{"formula": "hydrogen-terminated silicon (100)-(2×1) with one hydrogen atom at each end of every dimer", "case": "band of the umbrella of CH3 bonded to Al (2 modes per cell) at the reacting site after the step Si-H* + AlMe3 → Si-AlMe2* + CH4, 1.2 nm² cell", "xc": "r2SCAN+rVV10", "remark": "not checked against measurements; the product may have lower forms", "IR intensity per cell with the field normal to the surface [km/mol]": 7.1}
{"formula": "the reaction Cu(Cp)* → Cu(cyclo[CCHCHCHCH])* + H* on Cu(111)", "xc": "harmonic transition-state theory on rev-vdW-DF2", "remark": "this method missed its lab check on barriers", "log₁₀ of the forward rate constant kf (s⁻¹) at 200 °C": -2.1, "log₁₀ of the forward rate constant kf (s⁻¹) at 300 °C": 0.6, "log₁₀ of the forward rate constant kf (s⁻¹) at 400 °C": 2.4}
{"formula": "diffusion of argon in bulk ruthenium", "xc": "r2SCAN", "remark": "this method missed its lab check", "substitutional Ar energy relative to the most stable Ar site there [eV]": 0.00, "E(Ar_Ru + V_Ru pair) − E(most stable Ar state there) [eV]": 0.61}
{"formula": "AlN", "case": "Ni substitutional on Al (Ni_Al), charge +1, spin 1, about C3v symmetry, nucleus: Al with 4 N at 1.87 to 1.94 Å, 3.13 Å from the atom with the most spin, mean of 3 alike", "xc": "HSE06", "remark": "may be spin-contaminated; the isotropic part lacks core polarization", "smallest-magnitude principal value of the ²⁷Al hyperfine tensor [MHz]": 6.83, "intermediate-magnitude principal value of the ²⁷Al hyperfine tensor [MHz]": 7.15, "²⁷Al principal hyperfine constant Aii (largest in magnitude) [MHz]": 8.56}
{"formula": "reaction AlH3(N(CH3)3)* → AlH2(N(CH3)3)* + H* on Al-terminated RuAl(100) precovered with 2.5 Me-amd per nm²", "case": "1.61 nm² cell, Me-amd: N,N'-dimethylacetamidinate", "xc": "harmonic transition-state theory on r2SCAN+rVV10//rev-vdW-DF2", "remark": "the same calculation in rev-vdW-DF2 missed its lab check on clean surfaces' barriers; any barrier to entering the layer is left out; may be too fast, as any rise to the separated fragments isn't counted", "base-10 logarithm of the reaction probability per incident gas molecule at 300 °C, if not blocked by the layer": 0.0}
{"formula": "OH/H-terminated GaN(10-10) (OH on every top Ga, H on every top N) with 1.0 OH nm⁻² exchanged for F", "case": "reaction OH(surface) + HF(g) → F(surface) + H2O(g), 0.99 nm² cell", "xc": "RPBE//r2SCAN+rVV10", "remark": "not checked against measurements", "mean energy change of the reaction on going from zero to this coverage [eV]": -0.31}
{"formula": "amorphous Al2O3 with 7.2 OH groups/nm²", "case": "Ta atom (bonded to 4 N, and to O of the surface) of intact adsorbed Ta(NtBu)(NEt2)3, coverage 0.45 per nm²", "xc": "PBEsol ΔSCF on r2SCAN+rVV10 geometries", "remark": "not checked against measurements; one small patch, and a learned potential made the glass; the surface is metastable, as it has a lower form; at best metastable, as a reacted form is lower; less sure for a transition metal in a compound", "core-level Ta 4f7/2 binding-energy shift (relative to Ta bonded to 4 N in gaseous Ta(NtBu)(NEt2)3) [eV]": -0.15}
{"formula": "amorphous Hf2Si2O5N2", "case": "reaction Si-O + H2 → Si-H + H-O of one molecule with one Si-O bond, mean over 3 typical bonds", "xc": "r2SCAN on r2SCAN+rVV10 geometries", "remark": "the same calculation in r2SCAN+rVV10 missed its lab check on reaction energies; a learned potential made the glass; the search is unsure in glasses with a metal; at some sites the attacked bond doesn't fully break", "energy of reaction from the separated gas molecule and glass, negative when energetically favored [eV]": 1.76}
{"formula": "atomic hydrogen adsorbed on the Ni–Si-terminated (010) surface of NiSi", "case": "axes b < a < c, the most weakly bound atom of an adsorbed layer of 10.4 H atoms/nm² (6 per cell), with the others left on the surface, most stable site", "xc": "rev-vdW-DF2", "z(H) − z(top atoms of clean surface) [Å]": 0.84, "r(H–nearest Ni) [Å]": 1.62, "d(H–H) to the nearest other atom of the adlayer [Å]": 2.62, "Bader charge on H [e]": -0.18}
{"formula": "Al4Sb3As", "sg": "P-43m", "case": "Br on As's site, an ordered alloy", "xc": "r2SCAN+rVV10", "shortest Br–Al separation, defect charge +1 [Å]": 2.68, "Δr(Br) from the lattice site, q = +1 [Å]": 0.23}
{"formula": "interstitial H in amorphous In2O3 (in cells of 150 atoms)", "case": "150-atom sample no. 5, Fermi level at the conduction band minimum, against ½H2", "xc": "DD-PBE0", "remark": "a learned potential made the glass; not checked against measurements", "formation energy at the most stable site in charge state +1 [eV]": -1.30, "formation energy at the most stable site in charge state -1 (hydride only at charge -1) [eV]": 1.31, "ΔEf of OH adjacent to two trapped electrons at its lowest-energy site (q = -1) [eV]": 0.95}
{"formula": "Si0.5Ge0.5(100)-(2×1) slab whose dimer atoms each carry one Cl", "case": "Mg atom (in C5H5Mg; bonded to 5 C, and to 2 Cl of the surface) of reacted MgCp2 (turned into C10H10ClMg (with Cl from the slab, on Cl and Si)), coverage 0.82 per nm²", "xc": "r2SCAN ΔSCF on r2SCAN+rVV10 geometries", "remark": "not checked against measurements; one random arrangement of the alloy; other products may be lower", "Mg 2p3/2 core-level binding-energy shift relative to Mg with 10 C neighbours in gaseous bis(cyclopentadienyl)magnesium [eV]": -0.38, "initial-state part of the Mg 2p3/2 shift (relative to Mg bonded to 10 C in gaseous MgCp2) [eV]": 0.96, "final-state (screening) part of the Mg 2p3/2 shift (relative to Mg bonded to 10 C in gaseous MgCp2) [eV]": -1.34}
{"formula": "initially bare rutile GeO2(110), after adsorbing 0.9 HF per nm²", "case": "1.07 nm² cell", "xc": "RPBE//r2SCAN+rVV10", "remark": "sensitive to the slab's thickness", "E_vac(modified) − E_vac(unmodified), each relative to the potential deep in the slab [eV]": -0.08}
{"formula": "aqueous [Mo(C5H7O2)(H2O)4]²⁺ ion", "case": "octahedral, quartet, ligand bound by 2 carbonyl O; ligand, in any protonation state: acetylacetonate", "xc": "B3LYP-D4/C-PCM with 12 explicit outer waters", "mean Mo–O(carbonyl) bond length [Å]": 2.065, "average Mo–O distance to the coordinated water molecules [Å]": 2.142, "number of solute–H···OH₂ hydrogen bonds to the outer waters": 8, "nHB accepted from outer-shell waters": 2}
{"formula": "polar orthorhombic ZrO2 (Pca2₁) with N on 3.12% of anion sites, charge-compensated by vacancies on 1.56% of O sites", "case": "(001) film at -2% biaxial strain, Zr32O61N2 cell, lowest unconstrained path found for polarization reversal in 32 formula units", "xc": "PBEsol", "remark": "not checked against measurements", "barrier height for polarization switching [meV per formula unit]": 27.8}
{"formula": "one Hf atom on a substrate-free 1T-HfSe2 single layer with an isolated Se vacancy in the upper atomic plane of Se", "xc": "rev-vdW-DF2 on r2SCAN+rVV10 geometries", "remark": "not checked against measurements; may not be converged; a trap on the path costs more to leave", "Ea for penetration of the sheet from above, from the landing site [eV]": 1.47, "bottom-to-top penetration barrier (Eb) from the as-landed adsorbed state [eV]": 1.52}
{"formula": "pre-reactive complex for gas-phase ligand exchange between RuH2Cl2 and AlH3 to form RuH3Cl and AlH2Cl", "case": "triplet", "xc": "ωB97X-D3(BJ)", "entropy minus the summed entropies of the isolated reactants, all at 1 bar and 298 K [J/(mol K)]": -146.8, "additional inter-reactant Ru–Al bond distance [Å]": 2.31, "Ru-Al Mayer bond order (extra bond between the reactants)": 0.81, "additional inter-reactant Ru–H bond distance [Å]": 1.93, "Ru-H Mayer bond order (extra bond between the reactants)": 0.33, "additional inter-reactant H–Al bond distance [Å]": 1.81}
{"formula": "amorphous In-Ga-Zn-O (In:Ga:Zn = 1:3:6)", "case": "O atom (bonded to 1 In and 3 Zn; 2.54 Å from the defect) at interstitial H (charge -1; as H on metal; nearest metals Zn at 1.7 Å, Zn at 1.8 Å, Zn at 1.9 Å, Zn at 2.4 Å and Ga at 3.1 Å)", "xc": "LAK on r2SCAN geometries", "remark": "such values missed their lab check; a learned potential made the glass; usually not the lowest form at this charge; includes a lasting rearrangement of the glass", "¹⁷O NMR quadrupolar coupling parameter C_Q [MHz]": 2.00}
{"formula": "Pt adatom on monolayer WS2, biaxial tensile strain ε = 1.5%, single-adatom limit", "xc": "HSE06+D3(BJ)//r2SCAN+rVV10", "remark": "the same calculation in r2SCAN+rVV10 missed its lab check on metal adatoms", "energy of adsorption from the free atom (negative for stable adsorption) [eV]": -2.824}
{"formula": "ordered Hf0.5Zr0.5O2", "sg": "Pc", "case": "Y–H defect pair (Y_Hf–H_i), polar orthorhombic phase, Hf and Zr in alternate (001) planes, charge -1, spin 1/2, about C1 symmetry, nucleus: Y with 7 O at 2.16 to 2.38 Å and 1 H at 2.41 Å, part of the defect, 3.39 Å from the atom with the most spin", "xc": "DD-PBE0 on HSE06 geometries", "remark": "hardly checked against measurements for such a metal; this charge is never the stable one; the isotropic part lacks core polarization", "isotropic hyperfine constant a of yttrium-89 [MHz]": 1.62, "⁸⁹Y uniaxial hyperfine constant (A∥ − a_iso)/2 [MHz]": -0.59}
{"formula": "cubic TiN", "sg": "Fm-3m", "case": "free-standing (100) slab, 1.06 nm thick,, 5 atomic layers, with 5.6 N atoms/nm² adsorbed in an ordered layer on the top face, 300 K, current along [001]", "xc": "RPBE on rescaled r2SCAN geometries", "remark": "not checked against measurements", "Sharvin conductance per unit width with EF shifted by -0.2 eV [G₀/nm]": 12.2, "Sharvin conductance per unit width with EF shifted by -0.1 eV [G₀/nm]": 13.1, "Sharvin conductance per unit width with EF shifted by +0.1 eV [G₀/nm]": 13.7, "Sharvin conductance per unit width with EF shifted by +0.2 eV [G₀/nm]": 13.9}
{"formula": "gaseous GeHMe3", "case": "name: trimethylgermane", "xc": "binary-encounter-Bethe (BEB) theory on G0W0 levels//ωB97X-D3(BJ)", "remark": "not checked against measurements", "electron-impact ionisation rate coefficient for Maxwellian electrons at kT = 2 eV [m³/s]": 2.8e-16, "electron-impact ionisation rate coefficient for Maxwellian electrons at kT = 3 eV [m³/s]": 2.6e-15, "electron-impact ionisation rate coefficient for Maxwellian electrons at kT = 5 eV [m³/s]": 1.8e-14, "electron-impact ionisation rate coefficient for Maxwellian electrons at kT = 10 eV [m³/s]": 9.8e-14}
{"formula": "cubic AlAs", "sg": "F-43m", "case": "Al-site Mn at the 30° As-core Shockley partial, Burgers vector 1/6⟨112⟩, line along ⟨110⟩, glide plane (111), core structure: glide set, with its core atoms paired along the line, one defect per 16.1 Å of line", "xc": "HSE06 on r2SCAN geometries", "remark": "not checked against measurements", "equilibrium charge state q at the dislocation core for EF = E_VBM + Eg/2 [e]": -1, "lowest-formation-energy charge state in the bulk crystal, EF at midgap [e]": -1, "charge transition level ε(+1/0) in the bulk, relative to the VBM [eV]": 0.03, "charge transition level ε(0/-1) in the bulk, relative to the VBM [eV]": 0.34}
{"formula": "La_Hf at the (101) twin boundary in monoclinic HfO2", "case": "charge -1, one solute atom per 0.82 nm²", "xc": "PBEsol", "remark": "not checked against measurements; no finite-size charge correction", "ΔE_seg for the lowest-energy segregation site, bulk HfO2 substitutional reference (negative = attractive) [eV]": -0.78}